Simulation summary

Within HSE06 on r2SCAN geometries, the 36 In atoms in a-InGaZnO (In:Ga:Zn = 2:1:1) (defect-free quenched configuration #6) (remark: such values missed their lab check, which had only other elements; a learned potential made the glass) is found to have a mean absolute ¹¹⁵In quadrupolar coupling constant C_Q over all sites of 217 MHz, a ⟨abs(C_Q)⟩ of ¹¹⁵In over the 14 sites with 5 In–O bonds each of 227 MHz and a ⟨abs(C_Q)⟩ of ¹¹⁵In over the 21 sites with 6 In–O bonds each of 216 MHz.
The 24 In atoms in amorphous phase of InGaZnO$_{4}$ (270 K/ps quench) (defect-free quenched configuration #1) was studied in DFT-r2SCAN (remark: such values missed their lab check, which had only other elements; a learned potential made the glass), where its mean absolute ¹¹⁵In quadrupolar coupling constant C_Q over all sites equals 197 MHz, its ⟨abs(C_Q)⟩ of ¹¹⁵In over the 11 sites with 5 In–O bonds each equals 205 MHz and its ⟨abs(C_Q)⟩ of ¹¹⁵In over the 12 sites with 6 In–O bonds each equals 190 MHz.
Within LAK on r2SCAN geometries, the 36 In atoms in amorphous In-Ga oxide (In:Ga = 1:1) (defect-free, quenched sample 1) (remark: such values missed their lab check, which had only other elements; a learned potential made the glass) is found to have a mean absolute ¹¹⁵In quadrupolar coupling constant C_Q over all sites of 212 MHz, a ⟨abs(C_Q)⟩ of ¹¹⁵In over the 13 sites with 5 In–O bonds each of 231 MHz and a ⟨abs(C_Q)⟩ of ¹¹⁵In over the 20 sites with 6 In–O bonds each of 197 MHz.
Within LAK on r2SCAN geometries, the 30 In atoms in amorphous In-Ga-Zn oxide (In:Ga:Zn = 5:1:6) (defect-free, quenched sample 3) (remark: such values missed their lab check, which had only other elements; a learned potential made the glass) is found to have a mean absolute ¹¹⁵In quadrupolar coupling constant C_Q over all sites of 218 MHz, a ⟨abs(C_Q)⟩ of ¹¹⁵In over the 3 sites with 4 In–O bonds each of 373 MHz, a ⟨abs(C_Q)⟩ of ¹¹⁵In over the 13 sites with 5 In–O bonds each of 209 MHz and a ⟨abs(C_Q)⟩ of ¹¹⁵In over the 14 sites with 6 In–O bonds each of 193 MHz.
Within DFT-r2SCAN, the 36 In atoms in a-InGaZnO (In:Ga:Zn = 3:1:2) (defect-free quenched configuration #1) (remark: such values missed their lab check, which had only other elements; a learned potential made the glass) is found to have a mean absolute ¹¹⁵In quadrupolar coupling constant C_Q over all sites of 215 MHz, a ⟨abs(C_Q)⟩ of ¹¹⁵In over the 19 sites with 5 In–O bonds each of 224 MHz and a ⟨abs(C_Q)⟩ of ¹¹⁵In over the 15 sites with 6 In–O bonds each of 195 MHz.
The 12 In atoms in a-InGaZnO (In:Ga:Zn = 1:3:2) (defect-free quenched configuration #4) was studied in DFT-r2SCAN (remark: such values missed their lab check, which had only other elements; a learned potential made the glass), where its mean absolute ¹¹⁵In quadrupolar coupling constant C_Q over all sites equals 201 MHz, its ⟨abs(C_Q)⟩ of ¹¹⁵In over the 7 sites with 5 In–O bonds each equals 199 MHz and its ⟨abs(C_Q)⟩ of ¹¹⁵In over the 5 sites with 6 In–O bonds each equals 203 MHz.